According to r²SCAN+rVV10, the reaction [C2H2N3]H* + Hf(NMe2)4 → [C2H2N3]Hf(NMe2)3* + HNMe2 (Hf(NMe2)4 = tetrakis(dimethylamido)hafnium) at a full inhibitor layer of 1,2,4-triazole (bound by triazole → C2H3N3*; 3.8 per nm²) on bare Ru(0001) (1.57 nm² cell) (remark: not checked against measurements) has an apparent barrier (transition state vs. separated reactants) of 0.03 eV, an activation barrier relative to the adsorbed state of 0.97 eV, a ΔE$_{rxn}$ (separated reactants → adsorbed products) of -0.25 eV and a reaction energy from the separated reactants to the separated products of -0.51 eV.
According to rev-vdW-DF2//r²SCAN+rVV10, the reaction O-H* + Ru(tmm)(CO)3 → O-Ru(CO)3(tmm·H)* (Ru(tmm)(CO)3 = tricarbonyl(trimethylenemethane)ruthenium) at a full inhibitor layer of (dimethylamino)trimethylsilane (bound by SiMe3(NMe2) + H* → SiC3H9* + C2H7N; 2.8 per nm²) on amorphous SiO2 with 4.1 OH per nm² (1.45 nm² cell) (remark: not checked against measurements; an unconfirmed saddle; one patch of a glass that a learned potential made; the slab has a lower form) has an apparent barrier (transition state vs. separated reactants) of 2.60 eV, an activation barrier relative to the adsorbed state of 3.06 eV and a ΔE‡ shift of the TS level by the inhibitor (inhibited − uninhibited, best site on each) of 2.37 eV.
At the optB88-vdW//r²SCAN+rVV10 level, the reaction [C5H4N]* + Hf(NMe2)4 → NMe2* + [C5H4N]Hf(NMe2)3* (Hf(NMe2)4 = tetrakis(dimethylamido)hafnium) at a full inhibitor layer of pyridine (bound by pyridine → C5H4N* + ½ H2; 4.7 per nm²), less one molecule per cell, on W (110), bare (1.48 nm² cell) (remark: not checked against measurements; from a constrained structure, not a true saddle; the true top may be higher) shows an apparent barrier (transition state vs. separated reactants) of 0.70 eV and an activation barrier relative to the adsorbed state of 1.73 eV.
According to optB88-vdW//r²SCAN+rVV10, the reaction O-H* + AlMe3 → O-AlMe2* + CH4 (AlMe3 = trimethylaluminium) at a full inhibitor layer of acetic acid (bound by AcOH + OH* → C2H3O2* + H2O; 5.4 per nm²), less one molecule per cell, on a-Al$_{2}$O$_{3}$ slab with 7.2 surface OH per nm² (1.11 nm² cell) (remark: not checked against measurements; an unconfirmed saddle; one patch of a glass that a learned potential made; the reference layer relaxed to a lower form; the slab has a lower form) has an apparent barrier (transition state vs. separated reactants) of -0.51 eV, an activation barrier relative to the adsorbed state of 1.00 eV and a ΔE‡ shift of the TS level by the inhibitor (inhibited − uninhibited, best site on each) of 0.96 eV.
According to HSE06-D3(BJ)//r²SCAN+rVV10, the reaction N-H* + MoCl5 → N-MoCl4* + HCl at a full inhibitor layer of dichlorodimethylsilane (bound by SiMe2Cl2 + H* → SiC2H6Cl* + HCl; 2.6 per nm²) on amorphous Si3N4 with 4.3 NH2 and 4.3 NH per nm² (1.16 nm² cell) (remark: not checked against measurements; from a constrained structure, not a true saddle; its edge-sharing tetrahedra may be unusually reactive; one patch of a glass that a learned potential made; the slab has a lower form) has an apparent barrier (transition state vs. separated reactants) of -0.10 eV and a ΔE‡ shift of the TS level by the inhibitor (inhibited − uninhibited, best site on each) of 1.17 eV.